CdLa2 (Cmcm)
functional: PET-MAD-S 1.6 (machine-learned potential)
remark: doubtful: it relaxed to a cell whose proportions differ from the given one's by over 8%
volume: 31.5 Å³/atom

HgTlAlSeTe3 (P1)
functional: GGA-PBEsol
calculated smallest direct gap: 0.263 eV

MnGe2I6 (C2/m), on the lattice of MgGe2I6
functional: HISS
magnetic moment: 0.56 μB/atom

Ti3Ru (Pm-3n)
functional: rMS-RPBEl
formation energy: -0.27 eV/atom

ZrNbAs (I4/mmm)
functional: AM05
density of states within about 0.2 eV of the Fermi level: 0.547 states/eV per atom

SnSi3 (P-3m1), +4.5% uniaxial strain along [0001]
functional: GGA-PBEsol
remark: without LO-TO splitting
highest zone-center phonon: 435 cm-1

MgLa2SnO6 (R-3), +2.4% uniaxial strain along [0001], other dimensions held
functional: GGA-PBEsol
energy relative to the unstrained cell: 5.068 meV/atom
uniaxial stress, positive in tension: 5.146 GPa

BaY4Ca (P4/mmm)
functional: SevenNet-0 (machine-learned potential)
remark: without LO-TO splitting
highest zone-center phonon: 125 cm-1